- orthorhombic Tl2Zn3S4 (thallium zinc sulfide) (Ibam, orthorhombic): r2SCAN E_f -0.7 eV atom⁻¹
- PdSn (Pnma): r2SCAN E_f -0.5 eV atom⁻¹